DFT results

compound  symmetry  system  method  remark  E_surf [J m-2]
ZrTiNbN3(010) surface  Imm2  t_film = 6.6 Å  rev-vdW-DF2  doubtful: it includes the strain energy of another functional's geometry  1.65